Simulation summary

MoPt2-type Ni₂V, (100) facet, 6.3 Å thick film by GGA-PBEsol (remark: doubtful: it includes the strain energy of another functional's geometry) -> γ_surf 2.94 J m⁻²
ordered PdTe₀.₅Se₁.₅ [P2₁] by MACE-MPA-0 (machine-learned potential) -> volume per atom 21.6 Å³/atom
AlGaNAs [P3m1], neutral arsenic antisite on the gallium site (4-fold site), simulation box of 32 atoms by GGA-PBE -> electronic density of states near the Fermi level (within about 0.4 eV) 0.070 states/eV per atom
Ni3Sn [Pmmn] by GGA-PBEsol -> a-axis lattice constant 4.206 Å, unit-cell edge length b 5.256 Å, lattice constant c 4.493 Å